Simulation summary

formula, case, functional, remark, mean Born effective charge of Sr [e], mean Born effective charge of Hf [e], mean Born effective charge of O [e]
"tetragonal (P42/nmc) HfO2 with Sr on 3.12% of the cation sites, compensating vacancies on 1.56% of the O sites and uncompensated vacancies on 3.12% of the O sites", "stress-free, one quasi-random Hf31SrO61 cell", r2SCAN+rVV10, "the tetragonal cell is distorted, and is tetragonal only on average", 2.69, 5.09, -2.63